When CeNiAl4Ge2 (cerium nickel aluminum germanide) (space group R-3m) is calculated with DFT (r2SCAN), the net magnetic moment μ is 0.0 μB/atom.
We ran DFT (r2SCAN) on Co6Ga2Se7S2 (space group F222) and found that its crystal density is 5.07 g/cm³, its energy relative to competing phases is 23 meV/atom and its atomisation energy per atom is 3.85 eV atom⁻¹.
When Cs4SiSe4 (space group I-42m) is calculated with DFT-PBE, the calculated energy gap is 2.0 eV.
We ran DFT-PBE on La5Zn14 (space group Cmmm) and found that its V/N is 22 A^3/atom.
When Fr2PaOF5 (space group I4mm) is calculated with r2SCAN+rVV10, the net magnetic moment μ is 0.0 μB/atom.
We ran DFT (r2SCAN) on Sr3MoO6 (space group R-3) (species: CO2) and found that its −ΔE_rxn for CO2 uptake is 2.38 eV per molecule and its first-step gravimetric CO2 capacity is 19.4 %.
We ran DFT (r2SCAN) on LiMgN (space group F-43m) (no spin) and found that its enthalpy of formation is -0.8 eV atom⁻¹.
When BaLaDyMgS5 (space group Cmc21) is calculated with DFT-PBE, the crystal density is 4.68 g/cm³ and the energy relative to competing phases is 27 meV/atom.